Calculated properties

Task: estimate the DFT-r2SCAN result for Ti8N5 [P-4m2] ((100) biaxial strain, ε = +0.75%).
Answer: electronic DOS in a window of about ±0.4 eV centered on the Fermi energy 0.547 states/eV per atom, E_strain 1.112 meV/atom and average in-plane stress (tensile positive) 2.353 GPa

Q: What does DFT-PBEsol give for CuAu-I ordered GaInAs2 [P-4m2] (-0.5% biaxial strain in the (001) plane)?
A: The average volume per atom is 25.3 Å3/atom.